DFT results

Task: estimate the DFT (PBEsol) result for a (10-10) surface slab of Zr6PdSe2 (~13 Å thick, indexed on the ordered crystal's axes).
Answer: near-Fermi-level density of states (DOS, window half-width ≈ 0.2 eV) 1.006 states/eV per atom

Task: estimate the DFT (r2SCAN) result for a (110)-oriented surface of Sr2AgGa (P4/mmm) (13.5 Å thin film) (remark: doubtful).
Answer: near-Fermi-level density of states (DOS, window half-width ≈ 0.2 eV) 0.793 states/eV per atom

Task: estimate the hybrid DFT (HSE06) result for a (010)-oriented surface of W3Mo2Ni (Amm2) (9.7 Å thin film).
Answer: near-Fermi-level density of states (DOS, window half-width ≈ 0.2 eV) 0.584 states/eV per atom

Q: What does DFT (PBEsol) give for the (110) surface of In5PAs4 (I4/mmm) (11.2 Å film) (remark: doubtful)?
A: The near-Fermi-level density of states (DOS, window half-width ≈ 0.2 eV) is 0.573 states/eV per atom.

Q: What does DFT (r2SCAN) give for Ba2Au5Ga (I4mm)?
A: The near-Fermi-level density of states (DOS, window half-width ≈ 0.2 eV) is 0.378 states/eV per atom.

Task: estimate the BEEF-vdW result for the (100) surface of AgCuSn (I4/mmm) (6.2 Å film).
Answer: near-Fermi-level density of states (DOS, window half-width ≈ 0.2 eV) 0.423 states/eV per atom

Task: estimate the BLYP result for a (11-20) surface slab of CoNiCu3 (thickness ≈ 7 Å, Ir substituted for the outermost Co).
Answer: near-Fermi-level density of states (DOS, window half-width ≈ 0.2 eV) 0.833 states/eV per atom, DOS spin polarization near EF -41.44 % and highest spin magnetic moment among all atomic sites 1.663 μB

Task: estimate the HISS result for a (0001)-oriented surface of Sc6Sn2O (P-3m1) (20.4 Å thin film).
Answer: near-Fermi-level density of states (DOS, window half-width ≈ 0.2 eV) 0.743 states/eV per atom

Q: What does DFT (r2SCAN) give for Zr4MnRh3 (P4/mmm)?
A: The near-Fermi-level density of states (DOS, window half-width ≈ 0.2 eV) is 0.705 states/eV per atom.

Task: estimate the r2SCAN+SOC result for the (101) surface of Sc2Sb (P4/nmm) (7.3 Å film).
Answer: near-Fermi-level density of states (DOS, window half-width ≈ 0.2 eV) 0.947 states/eV per atom

Q: What does DFT (PBEsol) give for a (101)-oriented surface of Sr3Au2Sn (P4/mmm) (10.8 Å thin film)?
A: The near-Fermi-level density of states (DOS, window half-width ≈ 0.2 eV) is 0.517 states/eV per atom.

Task: estimate the DFT (PBEsol) result for Ta2MoFe (Fm-3m).
Answer: near-Fermi-level density of states (DOS, window half-width ≈ 0.2 eV) 0.496 states/eV per atom, shear modulus (VRH average) 115.8 GPa, Hill Young's modulus EH 300.8 GPa, elastic stiffness constant C11 460.5 GPa, elastic stiffness constant C12 142.2 GPa and elastic stiffness constant C44 93.48 GPa

Q: What does DFT (r2SCAN) give for a (010)-oriented surface of MgNiIn (Pnma) (4.3 Å thin film) (remark: doubtful)?
A: The near-Fermi-level density of states (DOS, window half-width ≈ 0.2 eV) is 0.319 states/eV per atom.

Q: What does BEEF-vdW give for a (001) surface slab of MnAl2Ge (thickness ≈ 8 Å, indices referred to the ordered cell, Tl substituted for the outermost Al)?
A: The near-Fermi-level density of states (DOS, window half-width ≈ 0.2 eV) is 0.656 states/eV per atom, the DOS spin polarization near EF is -58.42 % and the highest spin magnetic moment among all atomic sites is 2.421 μB.

Q: What does DFT (PBEsol) give for a (100)-oriented surface of Ag4Cu3 (I4mm) (4.2 Å thin film)?
A: The near-Fermi-level density of states (DOS, window half-width ≈ 0.2 eV) is 0.303 states/eV per atom.

Q: What does DFT (PBEsol) give for a (100)-oriented surface of beta-TiCu3 (4.3 Å thin film)?
A: The near-Fermi-level density of states (DOS, window half-width ≈ 0.2 eV) is 1.032 states/eV per atom.